Computed values

- interstitial C at the asymmetric 53° grain boundary (12 -10 -2 3)/(-4 -6 10 13) in hcp Ru, site ranked 90 of 123 from the most stable by a learned potential, 0.77 solute atoms per nm²: RPBE (remark: not checked against measurements) energy change on moving the solute from its most stable site in bulk Ru to this site (negative if bound) -0.14 eV